Relaxed structures from a DFT study of ScI3 adsorbed on Al/Sc-terminated Al3Sc(111) precovered with 8.6 CH3 per nm²

They can include metastable forms and reference structures, such as a clean host or a free molecule. Learned potentials proposed many of the starting structures, and made any amorphous part.

A slab (Al48C10H30I3Sc17), relaxed in rev-vdW-DF2 with the first 32 atoms held:
108
Lattice="11.5808 0 0 -5.7904 10.0292 0 0 0 25" pbc="T T F"
Sc 0 0 6
Al 2.895 0 6
Sc 5.79 0 6
Al 8.686 0 6
Al -1.448 2.507 6
Al 1.448 2.507 6
Al 4.343 2.507 6
Al 7.238 2.507 6
Sc -2.895 5.015 6
Al 0 5.015 6
Sc 2.895 5.015 6
Al 5.79 5.015 6
Al -4.343 7.522 6
Al -1.448 7.522 6
Al 1.448 7.522 6
Al 4.343 7.522 6
Al 1.448 0.836 8.364
Al 4.343 0.836 8.364
Al 7.238 0.836 8.364
Al 10.133 0.836 8.364
Sc 0 3.343 8.364
Al 2.895 3.343 8.364
Sc 5.79 3.343 8.364
Al 8.686 3.343 8.364
Al -1.448 5.85 8.364
Al 1.448 5.85 8.364
Al 4.343 5.85 8.364
Al 7.238 5.85 8.364
Sc -2.895 8.358 8.364
Al 0 8.358 8.364
Sc 2.895 8.358 8.364
Al 5.79 8.358 8.364
Al 0.012 1.672 10.707
Al -1.458 4.18 10.707
Al 1.456 4.198 10.722
Al 4.362 4.162 10.749
Al 7.244 4.215 10.684
Al 2.924 6.659 10.672
Sc 5.808 6.705 10.691
Al -4.372 9.191 10.709
Al 4.329 9.21 10.734
Sc 2.887 1.656 10.793
Al 5.807 1.655 10.777
Sc 8.676 1.689 10.786
Al -2.88 6.7 10.756
Sc 0.015 6.693 10.79
Al -1.436 9.229 10.781
Al 1.425 9.19 10.776
Al 4.243 7.446 12.929
Al 1.329 2.403 13.028
Al -1.475 2.666 13.018
Al 0.162 4.974 13.043
Al 5.891 4.997 12.981
Sc 11.528 0.031 13.1
Al 7.1 2.496 13.137
Al 4.295 2.621 13.092
Sc -2.873 5.011 13.087
Sc 2.915 4.999 13.113
Al -1.547 7.436 13.068
Al 1.493 7.643 13.138
Al -2.85 9.912 13.143
Al 2.994 10.022 13.075
Sc 5.779 0.001 13.26
Al 7.072 7.53 13.307
C 0.898 1.559 14.927
C 9.555 3.452 14.904
C 1.118 5.036 14.931
C -2.037 6.637 14.942
C 3.984 9.885 14.941
C 3.938 3.568 14.955
C 3.759 0.089 15.07
C 6.862 1.706 15.066
H 3.988 4.671 15.109
C 0.931 8.29 15.051
H 4.943 9.356 15.107
H 0.908 0.482 15.193
H 8.598 3.954 15.16
H 2.087 5.519 15.179
H -2.858 5.929 15.161
H 5.948 1.206 15.425
H 1.811 1.911 15.427
H 9.424 2.487 15.412
H 4.876 3.253 15.437
H 5.444 7.335 15.434
C 6.545 7.442 15.393
H 3.273 9.194 15.418
H 1.004 9.326 15.416
H -1.114 9.604 15.403
H 3.769 1.089 15.521
H 7.716 1.195 15.527
H 0.056 2.008 15.47
H -1.235 3.983 15.452
H 1.104 4.081 15.474
H 0.425 5.699 15.465
H -1.188 6.244 15.514
H -2.362 7.55 15.464
H 0.05 7.839 15.522
H 1.801 7.807 15.533
H 9.818 0.747 15.584
H 6.807 2.694 15.56
H 3.123 3.202 15.596
H -2.816 9.561 15.611
H 7.05 6.519 15.735
H -4.67 8.346 15.917
Sc 6.123 7.071 17.707
I 3.449 6.763 17.852
I 7.441 4.754 18.113
I -4.441 9.314 18.777

A slab (Al48C10H30I3Sc17), relaxed in rev-vdW-DF2 with the first 32 atoms held:
108
Lattice="11.5808 0 0 -5.7904 10.0292 0 0 0 25" pbc="T T F"
Sc 0 0 6
Al 2.895 0 6
Sc 5.79 0 6
Al 8.686 0 6
Al -1.448 2.507 6
Al 1.448 2.507 6
Al 4.343 2.507 6
Al 7.238 2.507 6
Sc -2.895 5.015 6
Al 0 5.015 6
Sc 2.895 5.015 6
Al 5.79 5.015 6
Al -4.343 7.522 6
Al -1.448 7.522 6
Al 1.448 7.522 6
Al 4.343 7.522 6
Al 1.448 0.836 8.364
Al 4.343 0.836 8.364
Al 7.238 0.836 8.364
Al 10.133 0.836 8.364
Sc 0 3.343 8.364
Al 2.895 3.343 8.364
Sc 5.79 3.343 8.364
Al 8.686 3.343 8.364
Al -1.448 5.85 8.364
Al 1.448 5.85 8.364
Al 4.343 5.85 8.364
Al 7.238 5.85 8.364
Sc -2.895 8.358 8.364
Al 0 8.358 8.364
Sc 2.895 8.358 8.364
Al 5.79 8.358 8.364
Al 0.041 1.637 10.682
Al 5.832 1.639 10.678
Sc 2.934 1.685 10.728
Sc 8.721 1.681 10.733
Al 4.334 4.177 10.731
Al -2.882 6.643 10.742
Al 2.908 6.653 10.733
Al -4.361 9.185 10.736
Al -1.476 9.205 10.742
Al 1.431 9.188 10.736
Al 4.316 9.21 10.746
Al -1.451 4.163 10.757
Al 1.451 4.185 10.761
Al 7.242 4.182 10.771
Sc -0.003 6.696 10.769
Sc 5.789 6.694 10.764
Al 1.334 2.401 12.964
Al 7.123 2.396 12.974
Al 4.217 7.425 13.026
Al 2.941 0.054 13.077
Al 8.741 0.059 13.105
Al -1.393 2.623 13.111
Al 4.407 2.636 13.068
Al 0.108 5.002 13.07
Al 5.897 5.002 13.078
Al -1.573 7.414 13.051
Al -4.386 7.664 13.053
Al 1.402 7.668 13.053
Sc -0.056 10.027 13.115
Sc 5.742 10.024 13.133
Sc 2.876 4.998 13.188
Sc 8.678 4.979 13.206
C 3.94 0.124 14.929
C 3.889 6.646 14.934
C -4.866 8.509 14.939
C 0.936 8.513 14.94
C 9.725 0.148 14.971
C 9.594 3.232 15.028
C 0.937 4.991 14.988
C 6.72 4.998 14.998
C -1.896 6.658 14.979
C 3.836 3.203 15.114
H 4.869 0.686 15.162
H 10.665 0.696 15.198
H 3.014 6.051 15.243
H -4.857 9.6 15.167
H 0.917 9.605 15.161
H 1.855 4.446 15.257
H 7.647 4.473 15.273
H -2.778 6.067 15.271
H 3.146 0.701 15.429
H 2.906 2.666 15.373
H 4.761 2.678 15.428
H 8.702 2.741 15.443
H -1.965 4.262 15.413
H 4.756 6.213 15.442
H 8.959 0.76 15.471
H -1.117 2.769 15.529
H 3.856 4.243 15.477
H 0.177 4.357 15.468
H 5.979 4.358 15.499
H 0.959 5.941 15.54
H 6.721 5.956 15.536
H -1.033 6.213 15.484
H -2.099 7.6 15.506
H 3.68 7.582 15.472
H 0.103 8.063 15.496
H 5.872 8.075 15.494
H -3.957 8.18 15.463
H 1.852 8.205 15.466
H -1.779 9.227 15.509
H 3.986 9.244 15.543
Sc 3.771 2.838 17.532
I 1.414 1.535 17.791
I 6.14 1.593 17.903
I 3.682 5.309 18.54

A slab (Al48C10H30I3Sc17), relaxed in rev-vdW-DF2 with the first 32 atoms held:
108
Lattice="11.5808 0 0 -5.7904 10.0292 0 0 0 25" pbc="T T F"
Sc 0 0 6
Al 2.895 0 6
Sc 5.79 0 6
Al 8.686 0 6
Al -1.448 2.507 6
Al 1.448 2.507 6
Al 4.343 2.507 6
Al 7.238 2.507 6
Sc -2.895 5.015 6
Al 0 5.015 6
Sc 2.895 5.015 6
Al 5.79 5.015 6
Al -4.343 7.522 6
Al -1.448 7.522 6
Al 1.448 7.522 6
Al 4.343 7.522 6
Al 1.448 0.836 8.364
Al 4.343 0.836 8.364
Al 7.238 0.836 8.364
Al 10.133 0.836 8.364
Sc 0 3.343 8.364
Al 2.895 3.343 8.364
Sc 5.79 3.343 8.364
Al 8.686 3.343 8.364
Al -1.448 5.85 8.364
Al 1.448 5.85 8.364
Al 4.343 5.85 8.364
Al 7.238 5.85 8.364
Sc -2.895 8.358 8.364
Al 0 8.358 8.364
Sc 2.895 8.358 8.364
Al 5.79 8.358 8.364
Al 0.017 1.613 10.667
Sc 2.909 1.67 10.726
Al -1.426 4.149 10.741
Al 1.433 4.172 10.727
Al 4.349 4.168 10.747
Al 7.262 4.215 10.722
Al 2.905 6.632 10.653
Al -2.868 6.664 10.723
Sc 5.795 6.673 10.738
Al -4.344 9.165 10.749
Al 4.317 9.191 10.736
Al 5.828 1.651 10.759
Sc 8.694 1.697 10.807
Sc 0.011 6.698 10.779
Al -1.435 9.232 10.777
Al 1.437 9.191 10.772
Al 1.289 2.382 12.935
Al 4.163 7.419 12.9
Al 4.306 2.653 13.028
Al 0.127 5.002 13.044
Al -1.556 7.472 13.033
Al -4.384 7.607 13.044
Al 8.788 0.001 13.076
Al 7.098 2.536 13.118
Al -1.403 2.627 13.14
Sc -2.84 5.034 13.122
Sc 2.847 4.989 13.1
Al 1.459 7.653 13.125
Sc 5.75 9.985 13.12
Sc 5.787 0.044 13.244
Al 2.944 0.066 13.154
Al 5.855 5.105 13.341
C 3.568 3.319 14.886
C 1.067 5.123 14.922
C -2.041 6.6 14.911
C 6.595 8.404 14.901
C 6.704 1.775 15.039
C 9.569 3.426 14.993
C 0.968 8.363 15.034
C 3.936 9.999 14.954
C 3.701 0.041 15.088
H -3.039 6.168 15.124
H 10.677 0.48 15.221
H 8.646 4.001 15.221
H 2.037 5.609 15.165
H -4.912 9.478 15.182
H 2.651 2.829 15.251
H 3.535 4.36 15.252
H 5.666 8.019 15.344
H 5.755 1.321 15.362
H 0.376 5.805 15.432
H -2.105 7.571 15.424
H 3.944 9.011 15.434
H 0.978 9.415 15.363
H -1.098 9.677 15.371
H 8.994 0.56 15.519
H 9.372 2.47 15.499
H 6.643 2.78 15.483
H 4.39 2.889 15.478
H -1.192 3.9 15.55
H 1.041 4.171 15.474
C 5.898 5.334 15.472
H -1.33 6.012 15.501
H 0.128 7.874 15.545
H -4.171 7.965 15.497
H 1.885 7.967 15.504
H 3.575 0.995 15.613
H 7.495 1.279 15.611
H -2.775 9.369 15.584
H 5.048 6.017 15.666
H 6.859 5.762 15.807
H 5.728 4.329 15.89
Sc 5.686 5.582 17.853
I 3.386 6.987 18.001
I -3.647 6.873 18.56
I 5.505 3.045 18.7

A slab (Al48C10H30I3Sc17), relaxed in rev-vdW-DF2 with the first 32 atoms held:
108
Lattice="11.5808 0 0 -5.7904 10.0292 0 0 0 25" pbc="T T F"
Sc 0 0 6
Al 2.895 0 6
Sc 5.79 0 6
Al 8.686 0 6
Al -1.448 2.507 6
Al 1.448 2.507 6
Al 4.343 2.507 6
Al 7.238 2.507 6
Sc -2.895 5.015 6
Al 0 5.015 6
Sc 2.895 5.015 6
Al 5.79 5.015 6
Al -4.343 7.522 6
Al -1.448 7.522 6
Al 1.448 7.522 6
Al 4.343 7.522 6
Al 1.448 0.836 8.364
Al 4.343 0.836 8.364
Al 7.238 0.836 8.364
Al 10.133 0.836 8.364
Sc 0 3.343 8.364
Al 2.895 3.343 8.364
Sc 5.79 3.343 8.364
Al 8.686 3.343 8.364
Al -1.448 5.85 8.364
Al 1.448 5.85 8.364
Al 4.343 5.85 8.364
Al 7.238 5.85 8.364
Sc -2.895 8.358 8.364
Al 0 8.358 8.364
Sc 2.895 8.358 8.364
Al 5.79 8.358 8.364
Al 0.042 1.639 10.672
Al 5.827 1.635 10.68
Sc 2.929 1.681 10.731
Sc 8.721 1.679 10.727
Al -1.448 4.167 10.749
Al -2.881 6.646 10.738
Al 2.909 6.65 10.742
Al -4.353 9.184 10.736
Al -1.474 9.209 10.747
Al 1.425 9.189 10.736
Al 4.328 9.21 10.713
Al 1.457 4.187 10.768
Al 4.342 4.166 10.758
Al 7.245 4.186 10.766
Sc -0.005 6.699 10.772
Sc 5.787 6.699 10.769
Al 1.328 2.396 12.971
Al 7.114 2.398 12.961
Al 4.201 7.449 13.036
Al 8.727 0.04 13.076
Al 2.943 0.065 13.103
Al -1.388 2.618 13.064
Al 4.39 2.627 13.103
Al 0.116 5.01 13.073
Al 5.904 5.01 13.077
Al -1.586 7.426 13.051
Al -4.391 7.674 13.059
Al 1.397 7.673 13.064
Sc -0.058 10.028 13.131
Sc 5.74 10.024 13.094
Sc 2.891 4.994 13.197
Sc 8.681 4.986 13.195
C 3.876 6.658 14.942
C -4.901 8.552 14.935
C 3.93 0.164 14.97
C 3.792 3.241 15.015
C 9.582 3.266 14.953
C 0.917 5.001 14.994
C 6.702 5.006 15.001
C -1.923 6.672 14.977
C 0.908 8.507 14.954
C 9.634 0.198 15.078
H -4.907 9.65 15.14
H 4.868 0.719 15.188
H 2.994 6.07 15.243
H 0.904 9.597 15.183
H 10.58 0.751 15.257
H -1.978 4.293 15.345
H 1.833 4.463 15.279
H 7.618 4.473 15.292
H -2.814 6.094 15.27
H 8.757 0.806 15.374
H 2.9 2.746 15.427
H 8.688 2.784 15.374
H 3.807 4.271 15.4
H 3.163 0.776 15.469
H -1.123 2.821 15.461
H 4.662 2.783 15.519
H 0.155 4.373 15.48
H 5.937 4.38 15.483
H 0.925 5.962 15.527
H 6.705 5.971 15.53
H -1.067 6.229 15.497
H 4.737 6.219 15.455
H -2.123 7.626 15.484
H 3.669 7.586 15.491
H 0.064 8.068 15.501
H 5.839 8.109 15.488
H -3.996 8.248 15.483
H 1.812 8.171 15.488
H -1.801 9.266 15.55
H 3.847 9.237 15.559
Sc 9.673 0.548 17.503
I 0.458 1.819 17.821
I 7.272 1.738 17.859
I 3.923 8.119 18.549

A slab (Al48C10H30Sc16), relaxed in rev-vdW-DF2 with the first 32 atoms held:
104
Lattice="11.5808 0 0 -5.7904 10.0292 0 0 0 25" pbc="T T F"
Sc 0 0 6
Al 2.895 0 6
Sc 5.79 0 6
Al 8.686 0 6
Al -1.448 2.507 6
Al 1.448 2.507 6
Al 4.343 2.507 6
Al 7.238 2.507 6
Sc -2.895 5.015 6
Al 0 5.015 6
Sc 2.895 5.015 6
Al 5.79 5.015 6
Al -4.343 7.522 6
Al -1.448 7.522 6
Al 1.448 7.522 6
Al 4.343 7.522 6
Al 1.448 0.836 8.364
Al 4.343 0.836 8.364
Al 7.238 0.836 8.364
Al 10.133 0.836 8.364
Sc 0 3.343 8.364
Al 2.895 3.343 8.364
Sc 5.79 3.343 8.364
Al 8.686 3.343 8.364
Al -1.448 5.85 8.364
Al 1.448 5.85 8.364
Al 4.343 5.85 8.364
Al 7.238 5.85 8.364
Sc -2.895 8.358 8.364
Al 0 8.358 8.364
Sc 2.895 8.358 8.364
Al 5.79 8.358 8.364
Al 0.012 1.638 10.739
Al -1.456 4.17 10.718
Al 1.449 4.195 10.72
Al 4.363 4.171 10.743
Al 7.241 4.221 10.691
Al -2.867 6.687 10.736
Al 2.913 6.654 10.656
Sc 5.8 6.707 10.666
Al 4.334 9.216 10.749
Sc 2.892 1.674 10.778
Al 5.812 1.665 10.762
Sc 8.67 1.695 10.793
Sc 0.016 6.693 10.786
Al -4.361 9.186 10.751
Al -1.427 9.238 10.758
Al 1.429 9.193 10.768
Al 4.224 7.417 12.909
Al -1.473 2.641 13.05
Al 0.153 4.973 13.04
Al 5.893 5.046 12.987
Al 1.325 2.399 13.051
Al 7.095 2.522 13.125
Al 4.296 2.651 13.068
Sc -2.873 5.021 13.104
Sc 2.9 5.013 13.088
Al -1.542 7.438 13.051
Al 1.48 7.648 13.129
Al 7.158 7.553 13.099
Al -2.796 9.974 13.091
Al 3.002 10.011 13.073
Sc 5.79 0.024 13.241
Sc 5.762 9.982 13.191
C 3.897 3.62 14.927
C 1.104 5.109 14.933
C -2.078 6.585 14.933
C 3.758 0.084 15.047
C 0.983 1.68 14.988
C 9.554 3.394 14.952
C 6.541 8.033 15.027
C 3.853 9.881 14.998
C 6.751 1.832 15.081
H 3.998 4.725 15.051
H 2.082 5.59 15.144
H -3.062 6.106 15.134
C 0.965 8.324 15.059
H 8.621 3.944 15.196
H 0.904 0.615 15.265
H 5.846 7.227 15.324
H 10.452 0.475 15.411
H 5.856 1.284 15.413
H 9.396 2.426 15.449
H 4.805 3.271 15.434
H 0.417 5.795 15.441
H 3.982 8.854 15.364
H 6.066 8.961 15.375
H 0.939 9.381 15.374
H -1.124 9.59 15.387
H 8.755 0.23 15.519
H 3.761 1.08 15.508
H 1.917 1.957 15.492
H 0.17 2.208 15.503
H 6.609 2.843 15.497
H 3.052 3.299 15.55
H -1.21 3.896 15.489
H 1.089 4.167 15.497
H -1.328 6.014 15.491
H -2.176 7.549 15.452
H 0.121 7.821 15.547
H 1.883 7.95 15.544
H -2.842 9.552 15.542
H 7.603 1.417 15.627
H -4.14 7.941 15.653
